Calculated properties

Within ωB97X-D3(BJ), gaseous MnCp(C2Me2)(CO)⁺ (doublet, cation of: (2-butyne)(carbonyl)(cyclopentadienyl)manganese) (remark: a ground state's spin is unsure) is found to have a Hirshfeld charge q(Mn) of 0.23 e, a q_Hirshfeld(Cp) of 0.40 e, a Hirshfeld charge on the 2-butyne ligand of 0.27 e, a total Hirshfeld charge of the carbon monoxide ligand of 0.11 e, a net Hirshfeld spin population at the Mn site of 1.10 and a Hirshfeld spin population ρs(Cp) of -0.03.